- ordered Ba$_{0.5}$Sr$_{0.5}$O$_2$ (space group Pmmm), 1:1 superlattice: AFQMC cohesive energy of the solid 4.459 eV per atom
- Ba$_2$SCl$_2$ (space group P$\bar{3}$m1): AFQMC cohesive energy of the solid 4.583 eV per atom
- NaSrAlH$_6$ (space group F$\bar{4}$3m): AFQMC cohesive energy of the solid 2.656 eV per atom
- Ba$_2$SeH$_2$ (space group Fmmm): AFQMC cohesive energy of the solid 3.509 eV per atom
- ordered Al$_{0.5}$In$_{0.5}$O (space group I4mm): AFQMC cohesive energy of the solid 5.021 eV per atom
- SrMgC$_4$ (space group Cmmm): AFQMC cohesive energy of the solid 5.455 eV per atom
- full-Heusler Ba$_2$AuSb: AFQMC cohesive energy of the solid 3.583 eV per atom
- Tl$_2$ZnF$_4$ (space group I4/mmm): AFQMC cohesive energy of the solid 3.530 eV per atom
- SbCl2Br (space group P1): AFQMC cohesive energy of the solid 2.557 eV per atom
- BSb (space group P63mc): AFQMC cohesive energy of the solid 4.149 eV per atom
- SrCdH$_2$O$_2$F$_2$ (space group Pm): AFQMC cohesive energy of the solid 4.057 eV per atom
- monoclinic SrC$_2$: AFQMC cohesive energy of the solid 5.736 eV per atom
- ordered AlAs$_{0.25}$Sb$_{0.75}$ (space group Pmm2): AFQMC cohesive energy of the solid 3.582 eV per atom
- chalcopyrite-type CuPN$_2$: AFQMC cohesive energy of the solid 4.496 eV per atom
- Rb2SnH6 (space group P-3m1): AFQMC cohesive energy of the solid 2.172 eV per atom
- TlO$_3$Br (space group R3m): AFQMC cohesive energy of the solid 2.617 eV per atom
- B$_4$P$_3$N (space group Imm2): AFQMC cohesive energy of the solid 5.082 eV per atom
- CsAgC$_2$ (space group C2/m): AFQMC cohesive energy of the solid 4.360 eV per atom
- B5P2AsBi2 (space group C2): AFQMC cohesive energy of the solid 4.372 eV per atom
- Be4S3O (space group P-43m): AFQMC cohesive energy of the solid 4.773 eV per atom
- alpha-CaF$_2$: AFQMC cohesive energy of the solid 5.446 eV per atom; vs experiment: cohesive energy 5.36 eV per atom (heats of formation)
- KSbSe2 (space group C2/c): AFQMC cohesive energy of the solid 2.996 eV per atom
- SbNO (space group P32): AFQMC cohesive energy of the solid 3.497 eV per atom
- ordered Na$_{0.5}$Li$_{0.5}$Cl (space group Amm2): AFQMC cohesive energy of the solid 3.394 eV per atom